compound	symmetry	system	method	result
Pd4Ni5	I4/mmm	(100) facet, 7.8 Å film	PET-OMat-S (machine-learned potential)	surface energy 1.87 J/m^2
dittmarite-type KH2NiPO5	-	(100) facet, 5.5 Å film	SevenNet-l3i5 (machine-learned potential)	surface energy 0.42 J/m^2
Ba4Mg5Y	-	(110)-oriented film, about 12 Å thick (on the ordered crystal's own axes), with Sr for the outermost Ba	DFT-PBEsol	electronic DOS in a window of about ±0.2 eV centered on the Fermi energy 1.097 states/eV per atom
CdPo	F-43m	(110) surface, 14.2 Å film	DFT-r2SCAN	average nearest-neighbor distance ⟨d_NN⟩ 2.885 Å; separation of the film's two opposite outermost atomic planes 12.44 Å; minimum distance between any two atoms 2.868 Å